We ran r2SCAN meta-GGA on magnesium-site gallium in MgO (Fm3̄m) (defect charge of +1) (remark: such values missed their lab check, which had only other elements; the frozen core may make Mg's shifts 10 to 20% too large) and found that its Mg 2p binding-energy shift from the defect-free crystal in the initial-state approximation (average of 9 atoms 3.0 Å from the defect center) is 0.41 eV and its Mg 2p binding-energy shift from the defect-free crystal in the initial-state approximation (average of 2 atoms 4.2 Å from the defect center) is 0.45 eV.